Calculated properties

FeRuO4 (Cmmm) by PET-OMat → thermal pressure coefficient at 300 K from a machine-learning potential 3.36 MPa/K